Computed values

crystal; symmetry; theory; result
C14H14AgN5O2; P2/c; r2SCAN+rVV10; "⟨V_Bader⟩(Ag) 21.2 Å3; ⟨V_Bader⟩(C) 9.5 Å3; ⟨V_Bader⟩(O) 16.2 Å3; ⟨V_Bader⟩(N) 12.7 Å3; ⟨V_Bader⟩(H) 6.6 Å3"
GdZn3As3; P63/mmc; r2SCAN; "maximum local spin magnetic moment μ_spin within a sphere 7.00 μB; energy of the most stable non-altermagnetic spin configuration with respect to the most stable altermagnetic one -1.7 meV per magnetic atom"
monoclinic CrTiVS₄; Cm, #8; r2SCAN; "elastic shear modulus 56.2 GPa; Young's modulus (Y) 136 GPa; Poisson ratio (ν) 0.21; ρ 3.88 g/cm³; modulus of hydrostatic compression 76.8 GPa; Ranganathan–Ostoja-Starzewski anisotropy index 0.23"
AgBiGe2S6; C2/c; r2SCAN; "bulk/shear modulus ratio 2.92; longitudinal wave speed cL 3.80 km/s; transverse wave speed cT 1.84 km/s; average sound velocity 2.07 km/s; θD 215 K; minimum lattice thermal conductivity κ_min 0.50 W/(m K)"